triclinic Ga₂Ge₃N₄ (P1, triclinic) | r2SCAN meta-GGA | E_form: -0.29 eV per atom
monoclinic SnPb₃AuKRbCs (Pc, monoclinic) | r2SCAN meta-GGA | E_form: -0.39 eV per atom
hexagonal Ru₃Mn₄Mo (P6̄m2, hexagonal) | r2SCAN meta-GGA | E_form: 0.01 eV per atom
Mg2Cr2S5 (C2/m) | r²SCAN+rVV10 | E_form: -1.33 eV per atom
Y2Be2ZrO7 (P-421m) | r2SCAN meta-GGA | E_form: -3.42 eV per atom
monoclinic Cr₂BaNaF₉ (P2₁/c, monoclinic) | r²SCAN+U | E_form: -3.37 eV per atom
Sr2TeO5 (I4/mcm) | r2SCAN meta-GGA | E_form: -2.22 eV per atom
tetragonal YLiO₂ | r2SCAN meta-GGA | E_form: -3.15 eV per atom
orthorhombic RuTi₂O (Cmcm, orthorhombic) | r2SCAN meta-GGA | E_form: -1.48 eV per atom
tetragonal V₄PdO₉ (P4/n, tetragonal) | r²SCAN+U | E_form: -2.04 eV per atom
orthorhombic Mo₂SrO₇ (Ama2, orthorhombic) | r2SCAN meta-GGA | E_form: -2.43 eV per atom
Sc2WO5 (Pnnm) | r2SCAN meta-GGA | E_form: -3.12 eV per atom